First-principles data

DFT-PBE gives AgAlTi2O6 in P4/mmm a lattice parameter a of 3.862 Å, a unit-cell edge length c of 7.578 Å, a density ρ of 4.798 g/cm3 and a mean nearest-neighbour distance of 2.044 Å.